{"compound": "wurtzite Zn0.67Mg0.33O with 4.17% uncompensated vacancies on the oxygen sublattice", "system": "zero stress, single Zn32Mg16O46 SQS, homogeneous polarization switching via the nonpolar h-BN-like phase", "method": "DFT (r2SCAN)", "remark": "the same calculation in r2SCAN+rVV10 missed its lab check; real films switch at far lower fields", "intrinsic coercive field from max. dE/dP along the path, forward switching [MV/cm]": 12.8, "theoretical intrinsic coercivity from the steepest slope of the polarization-reversal path, backward [MV/cm]": 13.2}